Calculated properties

## monoclinic Hf₀.₅Zr₀.₅O₂ (P21/c) alloyed with Ce at 6.25% of the metal sites, clamped to the polar phase's (001) plane at -3% biaxial strain, in its own lowest orientation, one quasi-random Hf15Zr15Ce2O64 cell
r2SCAN+rVV10 results
effective coordination number of Ce: 6.5
mean bond length of Ce: 2.220 Å
effective coordination number of Hf: 6.6
mean bond length of Hf: 2.103 Å
effective coordination number of Zr: 6.6
mean bond length of Zr: 2.116 Å

## non-polar orthorhombic (Pbcn) HfO2 with Ce on 6.25% of the cation sites, with the dopants filling adjacent cation planes in turn, normal to the polar phase's c axis, stress-free, Hf30Ce2O64 cell
r2SCAN+rVV10 results
effective coordination number of Ce: 5.8
mean bond length of Ce: 2.230 Å
effective coordination number of Hf: 5.8
mean bond length of Hf: 2.083 Å
effective coordination number of O: 2.9
mean bond length of O: 2.089 Å

## monoclinic HfO₂ (P21/c) alloyed with Ce at 12.5% of the metal sites, clamped to the polar phase's (001) plane at 0% biaxial strain, in its own lowest orientation, one quasi-random Hf28Ce4O64 cell
r2SCAN+rVV10 results
effective coordination number of Ce: 6.7
mean bond length of Ce: 2.250 Å
effective coordination number of Hf: 6.7
mean bond length of Hf: 2.131 Å
effective coordination number of O: 3.4
mean bond length of O: 2.142 Å